DFT results

[MACE-MPA-0 (machine-learned potential)] La4O12ScY3 [P-1]: atomic volume = 15.0 Å^3/atom
[DFT (r2SCAN)] BeCdSeTe3Zn2 [Cm]: vt (polycrystal) = 2.077 km s⁻¹, θD^el = 230.0 K
[r2SCAN+rVV10] Cs2NiCl5 [I4mm], neutral Cl vacancy (site 1 of 2), 32-atom cell, from the pure elements: E_form = 1.28 eV
[DFT (r2SCAN)] InAl2BP4 [R3m]: lattice parameter a = 3.788 angstrom, c-axis lattice parameter = 37.85 angstrom
[DFT-PBEsol] CoCrV2 [P4/mmm], (110) surface, 8.1 Å thick film: net spin moment = 0.04 μB per atom
[rVV10] Mo2S3Te [C2/m], sheet, 3 layers: mh* (harmonic average over directions) = 0.773 m_0
[DFT-PBEsol] Ni3Sr2 [P-3m1], (11-20) surface, 8.1 Å thick film: calculated band gap = 0.00 eV
[TASK] CaNi3Sr [P3m1], (11-20) surface, 8.0 Å thick film: density of states within about 0.2 eV of the Fermi energy = 1.056 states/eV per atom
[DFT-PBEsol] AlInN4Sc2 [Pm]: atomic volume = 13.5 Å^3/atom
[optB86b-vdW] L21 AlCo2Ta, cadmium dopant on an aluminum site, 1/8 substitution (remark: doubtful): spin polarization near EF = 3.36 %
[PET-OMat-S (machine-learned potential)] CaGa2La2Ni4 [C2/m]: atomic volume = 19.5 Å^3/atom
[DFT (r2SCAN)] epsilon-indium sulfide, platinum dopant on an indium site, 1/12 substitution: substitution energy = 1.95 eV
[hybrid DFT (HSE06)] Cd2MnO6Sb [C2/m] (remark: not the ground state): calculated widest gap in the density of states around EF = 2.552 eV, calculated E_gap (HOMO-LUMO) = 2.552 eV, highest spin moment of any atom = 3.521 Bohr magnetons
[hybrid DFT (HSE06)] CGaHf2 [R-3m]: calculated band gap = 0.00 eV
[hybrid DFT (HSE06)] Au2Ca2GaMg3 [Cm], neutral gold vacancy (next to 3 Ca, 1 Ga and 5 Mg), 48-atom cell, μi = μi(pure element) (remark: doubtful: it includes the strain energy of another functional's geometry): E_form = 2.06 eV
[HSE03] Al2CNSc6 [Fm-3m]: density of states within about 0.4 eV of the Fermi energy = 0.313 states/eV per atom
[DFT (r2SCAN)] L12 ScGa3 [Pm-3m], Cd substituting for Ga, 1 in 24: density of states within about 0.4 eV of the Fermi energy = 0.318 states/eV per atom
[hybrid DFT (HSE06)] CuCdGaS3 [Cm]: calculated widest gap in the density of states around EF = 1.414 eV, calculated E_gap (HOMO-LUMO) = 1.414 eV
[SevenNet-0+D3(BJ) (machine-learned potential)] ZrHf2Se5S [Cm]: atomic volume = 23.8 Å^3/atom
[DFT (r2SCAN)] Ni4Si12TiZr [C2/m]: density of states within about 0.4 eV of the Fermi energy = 0.395 states/eV per atom, TiNi2Si6–ZrNi2Si6 mixing energy (Immm endmembers as reference) = 9.227 meV/atom
[DFT-PBEsol] Hg4SeTe3 [P-4m2], antimony dopant on a selenium site, 1/4 substitution (remark: doubtful): total magnetic moment per cell = 0.229 Bohr magnetons, highest spin moment of any atom = 0.022 Bohr magnetons
[DFT-PBEsol] GaN6Sc3Y2 [C2/m]: atomic volume = 12.0 Å^3/atom
[DFT (r2SCAN)] Mg3AuN [Pm-3m], O substituting for N, 1 in 8: density of states within about 0.4 eV of the Fermi energy = 0.292 states/eV per atom
[hybrid DFT (HSE06)] Mg2Pb3S3Se2 [R-3m]: formation energy per atom = -0.88 eV/atom